Simulation summary

According to DFT (r2SCAN), Co3PbSn5 (C2/m, #12) has a theoretical density of 8.21 g/cm^3, an atomization energy per atom of 3.58 eV/atom and a DOS at the Fermi level of 0.18 per eV per atom.